Calculated properties

SCAN gives chlorine at the oxygen position (site 2 of 6) in MgZn₅O₆ (P3m1) (substitution level 1/18) (remark: doubtful: it includes the strain energy of another functional's geometry) a substitutional energy of 2.81 eV.

WC gives the (0001) surface of β-Si3N4 (P63/m) (4.4 Å film) an EA of 4.65 eV. Experiment gives Si3N4 (amorphous) an electron affinity of 2.1 eV.

revTPSS gives Sc2In2AlGa3O12 (R3) an electron effective mass m* of 0.28 m_e.

r2SCAN meta-GGA gives the (100) face of PtNiSi₂ (Pmn2₁) (slab thickness = 7.0 Å) a specific surface energy of 1.74 J m⁻².

DFT (PBE) gives BaNi2As2 (C2/m) a ΔEf of -0.63 eV/atom.

DFT (PBEsol) gives niobium at the molybdenum position (site 2 of 2) in TiMo₃S₈ (P6̄m2) (16.7% Nb substitution) a near-Fermi-level density of states (DOS, window half-width ≈ 0.4 eV) of 0.235 states/eV per atom.

PET-OMat-S (machine-learned potential) gives an ultrathin sheet of Sn₂ScBiSb₂Te₈ an alloy formation energy referenced to the corresponding SnBiSbTe₄ and SnScSbTe₄ sheets of 3.010 meV/atom.

DFT-LDA gives YSi₂TaO₈ (I4̄) a mean atomic volume of 9.6 Å3/atom.

DFT (PBEsol) gives HfTi₂N₃ (I4/mmm) a unit cell dimension a of 3.060 Å and a lattice parameter c of 12.97 Å.

DFT (PBEsol) predicts that a neutral Th vacancy in ThSbTe (P4/nmm) (24-atom cell) has a near-Fermi-level density of states (DOS, window half-width ≈ 0.4 eV) of 0.295 states/eV per atom.

HSE06@PBE gives Rb₂PtS₂ (Immm) a theoretical widest band gap in the vicinity of the Fermi level of 2.314 eV and a theoretical occupied-unoccupied gap of 2.314 eV.

SCAN gives tellurium at the selenium position (site 3 of 3) in a sheet of Hf₂SnS₃Se₃ (substitution level 1/9) an ionization potential of 6.03 eV.

r2SCAN meta-GGA gives a neutral niobium vacancy in Li₂TaNbO₆ (R3) (cell size N_atoms = 40) a M_tot per cell of 5 Bohr magnetons and a largest local magnetic moment (spin contribution) of 0.909 Bohr magnetons.

PBEsol+D3 predicts that gold at the cadmium position in CdGeP₂ chalcopyrite (substitution level 1/8) has a theoretical widest band gap in the vicinity of the Fermi level of 0.702 eV and a theoretical occupied-unoccupied gap of 0.000 eV. In experiments on undoped CdGeP2 (chalcopyrite, I-42d), the band gap is 1.72 eV.

DFT-LDA gives a neutral N vacancy (next to 1 Ge and 2 Si) in Ge3Si3N8 (R3) (28-atom cell) a mean radial displacement of the defect's first coordination shell (positive outward) of -0.059 Å and a maximum atomic displacement in the host lattice of 0.310 Å.

HSE03 predicts that the (100) surface of KC (Immm) (11.7 Å film) has a theoretical energy gap of 3.59 eV.

HSE03 gives the (112̄0) face of wurtzite BN (slab thickness = 6.4 Å) an ionization potential of 7.19 eV.

r2SCAN meta-GGA predicts that Zr8C3N5 (P1) has a near-Fermi-level density of states (DOS, window half-width ≈ 0.4 eV) of 0.254 states/eV per atom.

MACE-MPA-0 (machine-learned potential) predicts that CdMnTe₂ (P3̄m1) (remark: not the ground state; without LO-TO splitting) has a highest Γ-point phonon frequency of 136 cm⁻¹.

GFN1-xTB (tight binding) gives the neutral vacancy (site 3 of 3) in open-framework Si (Si24) (vs. pure elements, 36 atoms/cell) a formation enthalpy of 2.58 eV.

HSEsol gives HfZrPt₂Ge₂ (P4̄m2) a theoretical energy gap of 1.60 eV.

r2SCAN meta-GGA gives Mg₂Cd₃HgTe₆ (C2) an electron effective mass m* of 0.12 m_e.

PBE+D3(BJ) predicts that Zn2InAl3O8 (Cm) has a theoretical widest band gap in the vicinity of the Fermi level of 2.088 eV and a theoretical occupied-unoccupied gap of 2.088 eV.

DFT (PBE) gives an ultrathin sheet of HfSn₂Te₂S₃Se a ⟨dNN⟩ of 2.665 Å, a distance between the outermost atomic planes of 3.788 Å, a unit cell dimension a of 3.727 Å, a b of 20.44 Å, an average nearest-neighbor distance around S (CN = 3) of 2.610 Å and an average nearest-neighbor distance around Te (CN = 3) of 2.972 Å.